Computed values

- InAl7N8 in Cm, Be on In's site, an ordered alloy: r2SCAN with HSE06 band edges + a polaron self-interaction correction (remark: this method missed its lab check on levels) zero phonon line (electron capture at charge 0) 3.21 eV, relaxation energy (electron capture at charge 0) 1.07 eV, mean phonon energy (electron capture at charge 0) 63 meV, lower bound on the Huang Rhys factor (electron capture at charge 0) 16.9, classical barrier to nonradiative capture (electron capture at charge 0) 1.07 eV, emission width at 300 K (electron capture at charge 0) 0.67 eV
- monoclinic O2Zr, C_O, 4e Wyckoff site with mixed coordination by zirconium (3) and oxygen (1), ⟨d⟩ = 2.21 Å over all neighbours: HSE06 hybrid DFT zero phonon line (electron capture at charge +4) 2.65 eV, relaxation energy (electron capture at charge +4) 1.11 eV, mean phonon energy (electron capture at charge +4) 87 meV, lower bound on the Huang Rhys factor (electron capture at charge +4) 12.7, classical barrier to nonradiative capture (electron capture at charge +4) 0.53 eV, emission peak if radiative (electron capture at charge +4) 1.54 eV
- 4H-SiC in P63mc, interstitial As: HSE06 hybrid DFT (remark: a lower state may be missing; the guest may have taken a host atom's site; this method missed its lab check on levels) zero phonon line (electron capture at charge +2) 1.78 eV, relaxation energy (electron capture at charge +2) 0.57 eV, mean phonon energy (electron capture at charge +2) 76 meV, lower bound on the Huang Rhys factor (electron capture at charge +2) 7.5, classical barrier to nonradiative capture (electron capture at charge +2) 0.64 eV, emission peak if radiative (electron capture at charge +2) 1.21 eV
- HfO4Zr in No. 2, Cr_Zr, ordered alloy: HSE06 hybrid DFT (remark: this method missed its lab check on levels) zero phonon line (electron capture at charge 0) 3.94 eV, relaxation energy (electron capture at charge 0) 1.26 eV, mean phonon energy (electron capture at charge 0) 78 meV, lower bound on the Huang Rhys factor (electron capture at charge 0) 16.2, classical barrier to nonradiative capture (electron capture at charge 0) 1.43 eV, emission peak if radiative (electron capture at charge 0) 2.69 eV
- zinc-blende BP in F-43m, interstitial H: DD-RSH-CAM (remark: not checked against measurements) zero phonon line (hole capture at charge 0) 0.98 eV, relaxation energy (hole capture at charge 0) 0.26 eV, mean phonon energy (hole capture at charge 0) 126 meV, classical barrier to nonradiative capture (hole capture at charge 0) 0.51 eV, emission peak if radiative (hole capture at charge 0) 0.72 eV, emission width at 300 K (hole capture at charge 0) 0.43 eV
- zinc-blende AlAs, W_i: r2SCAN with HSE06 band edges (remark: a lower state may be missing) zero phonon line (hole capture at charge 0) 1.13 eV, relaxation energy (hole capture at charge 0) 0.19 eV, mean phonon energy (hole capture at charge 0) 36 meV, lower bound on the Huang Rhys factor (hole capture at charge 0) 5.2, classical barrier to nonradiative capture (hole capture at charge 0) 1.17 eV, emission width at 300 K (hole capture at charge 0) 0.25 eV
- MgAl2O4 spinel in Fd-3m, Cu on Mg's site: HSE06 hybrid DFT (remark: this method missed its lab check on levels) zero phonon line (hole capture at charge -1) 4.11 eV, relaxation energy (hole capture at charge -1) 1.04 eV, mean phonon energy (hole capture at charge -1) 88 meV, lower bound on the Huang Rhys factor (hole capture at charge -1) 11.9, classical barrier to nonradiative capture (hole capture at charge -1) 2.25 eV, emission peak if radiative (hole capture at charge -1) 3.07 eV
- wurtzite AlN, Ce_Al: DD-RSH-CAM (remark: not checked against measurements) zero phonon line (hole capture at charge 0) 3.22 eV, relaxation energy (hole capture at charge 0) 0.88 eV, mean phonon energy (hole capture at charge 0) 85 meV, lower bound on the Huang Rhys factor (hole capture at charge 0) 10.4, classical barrier to nonradiative capture (hole capture at charge 0) 1.57 eV, emission peak if radiative (hole capture at charge 0) 2.35 eV
- o-HfO2 in No. 29, Ru_Hf: r2SCAN with HSE06 band edges zero phonon line (electron capture at charge 0) 3.28 eV, relaxation energy (electron capture at charge 0) 0.90 eV, mean phonon energy (electron capture at charge 0) 66 meV, lower bound on the Huang Rhys factor (electron capture at charge 0) 13.5, classical barrier to nonradiative capture (electron capture at charge 0) 1.59 eV, emission width at 300 K (electron capture at charge 0) 0.62 eV
- beta-N4Si3, Sc_Si: HSE06 hybrid DFT (remark: not checked against measurements) zero phonon line (electron capture at charge 0) 5.18 eV, relaxation energy (electron capture at charge 0) 0.82 eV, mean phonon energy (electron capture at charge 0) 89 meV, lower bound on the Huang Rhys factor (electron capture at charge 0) 9.3, classical barrier to nonradiative capture (electron capture at charge 0) 5.77 eV, emission peak if radiative (electron capture at charge 0) 4.36 eV
- Al7GaN8 in No. 8, Ti_i, ordered alloy: r2SCAN with HSE06 band edges (remark: a lower state may be missing; an unsure finite-size correction) zero phonon line (electron capture at charge +3) 3.05 eV, relaxation energy (electron capture at charge +3) 0.93 eV, emission width at 300 K (electron capture at charge +3) 0.65 eV
- GaInO4Zn in No. 160, Ag_i: HSE06 hybrid DFT (remark: a lower state may be missing; this method missed its lab check on levels) zero phonon line (electron capture at charge +2) 2.41 eV, relaxation energy (electron capture at charge +2) 0.98 eV, mean phonon energy (electron capture at charge +2) 59 meV, lower bound on the Huang Rhys factor (electron capture at charge +2) 16.7, classical barrier to nonradiative capture (electron capture at charge +2) 0.51 eV, emission peak if radiative (electron capture at charge +2) 1.42 eV
- 2H-WSe2 in P63/mmc, Mg on W's site: r2SCAN+rVV10 with HSE06 band edges zero phonon line (hole capture at charge -2) 1.07 eV, relaxation energy (hole capture at charge -2) 0.04 eV, emission width at 300 K (hole capture at charge -2) 0.11 eV
- sinoite (N2OSi2), W_i: DD-RSH-CAM (remark: a lower state may be missing; this method missed its lab check on levels) zero phonon line (hole capture at charge +1) 4.25 eV, relaxation energy (hole capture at charge +1) 2.04 eV, mean phonon energy (hole capture at charge +1) 54 meV, lower bound on the Huang Rhys factor (hole capture at charge +1) 38.1, classical barrier to nonradiative capture (hole capture at charge +1) 0.60 eV, emission peak if radiative (hole capture at charge +1) 2.21 eV
- periclase (MgO), Co_i: r2SCAN with HSE06 band edges (remark: a lower state may be missing) zero phonon line (electron capture at charge +2) 3.94 eV, relaxation energy (electron capture at charge +2) 1.63 eV, mean phonon energy (electron capture at charge +2) 70 meV, lower bound on the Huang Rhys factor (electron capture at charge +2) 23.2, classical barrier to nonradiative capture (electron capture at charge +2) 0.82 eV, emission width at 300 K (electron capture at charge +2) 0.85 eV
- CuAu-I AlAs2Ga, Ti_Ga, ordered alloy: HSE06 hybrid DFT (remark: this method missed its lab check on levels) zero phonon line (electron capture at charge +1) 1.39 eV, relaxation energy (electron capture at charge +1) 0.15 eV, mean phonon energy (electron capture at charge +1) 32 meV, lower bound on the Huang Rhys factor (electron capture at charge +1) 4.6, classical barrier to nonradiative capture (electron capture at charge +1) 2.57 eV, emission peak if radiative (electron capture at charge +1) 1.24 eV